Computed values

Calculations on the 96 O atoms in a-InGaZnO4 (cooling rate 270 K/ps) (no defects, quench #5) with r2SCAN with semicore states (remark: such values missed their lab check; a learned potential made the glass) yield a mean abs(C_Q) of O-17 over all sites of 3.56 MHz, a site-averaged magnitude of the ¹⁷O NMR quadrupolar coupling C_Q (51 sites with 3 metal atoms in the first coordination shell) of 4.66 MHz and a site-averaged magnitude of the ¹⁷O NMR quadrupolar coupling C_Q (44 sites with 4 metal atoms in the first coordination shell) of 2.28 MHz.